* AuGaTi in F-43m: HISS computed band gap by HISS 0.99 eV, computed excess of the least direct gap over the band gap by HISS 0.58 eV
* hexagonal Rb3Sb in P63/mmc: HISS computed band gap by HISS 0.82 eV, computed excess of the least direct gap over the band gap by HISS 0.12 eV [experiment: Rb3Sb (β, Fm-3m): band gap = 1.0 eV]
* γ-CuI: HISS computed band gap by HISS 3.23 eV, computed excess of the least direct gap over the band gap by HISS 0.00 eV [experiment: band gap = 3.0 eV]